Simulation summary

Pu-In compound PuIn<sub>2</sub> in Fd-3m, no. 227
functional: DFT (PBEsol)
incompressibility: 64 GPa

sodium iron oxide (Na<sub>6</sub>Fe<sub>2</sub>O<sub>5</sub>) in Cm, no. 8
functional: DFT (PBEsol)
cell volume per atom: 14.9 A^3/atom

molybdenum telluride (Mo<sub>3</sub>Te<sub>4</sub>) in R-3, no. 148, +2% uniaxial strain along [0001], other dimensions held
functional: HISS
computed bandgap: 0.00 eV
expt.: unstrained Mo3Te4 (hR15, R-3): band gap = 0 eV (a metal, no gap)

Co-Ir-Cu-Ru compound Co<sub>2</sub>Ir<sub>2</sub>CuRu<sub>2</sub> in Pm, no. 6
functional: DFT (r2SCAN)
mean distance between the iridium site and the 12 closest atoms: 2.685 Å

BiMnF6 in R-3
functional: DFT (PBEsol)
remark: doubtful: it relaxed to a cell whose proportions differ from the given one's by over 8%
ΔE<sub>f</sub>: -2.38 eV/atom

yttrium sulfide (Y<sub>5</sub>S<sub>6</sub>) in C2/m, no. 12, +3.38% shear strain between [010] and [001]
functional: DFT (PBEsol)
DOS near E<sub>F</sub> (about ±0.4 eV): 0.346 states/eV per atom
energy difference ΔE with respect to the unstrained lattice: 3.853 meV per atom
stress in shear: 1.676 GPa

Ir3Pb7 in Im-3m, on the lattice of Ir3Sn7
functional: DFT (PBEsol)
computed bandgap: 0.00 eV

Nb-Ru-Li compound NbRu<sub>2</sub>Li in Fm-3m, no. 225, on the lattice of NbRu2Zn
functional: hybrid DFT (HSE06)
computed bandgap: 0.00 eV

ordered Sr<sub>0.5</sub>Ca<sub>0.5</sub>PdCd<sub>2</sub>Si in C2, no. 5
functional: r2SCAN+SOC
DOS near E<sub>F</sub> (about ±0.2 eV): 0.473 states/eV per atom

Ag-In compound AgIn in P4mm, no. 99, started as Cmm2
functional: PBEsol+D3(BJ)
computed bandgap: 0.00 eV

potassium aluminum telluride (KAlTe<sub>2</sub>) in P4<sub>2</sub>/m, no. 84
functional: hybrid DFT (HSE06)
computed bandgap: 2.72 eV

palladium niobium sulfide (PdNb<sub>2</sub>S<sub>6</sub>) in C2/m, no. 12, -2% uniaxial strain along [010]
functional: r2SCAN+D3(BJ)
maximum distance from Pd to its first-shell neighbors: 2.340 Å
mean ε<sub>trans</sub>: 0.401 %